Calculated properties

According to DFT-r2SCAN, Li diffusion along the Σ11 (113)[1-10] symmetric tilt grain boundary in fcc Rh (remark: this method missed its lab check) has an energy change on segregation from the lowest-energy site in bulk Rh (negative if energetically favourable) of -0.13 eV.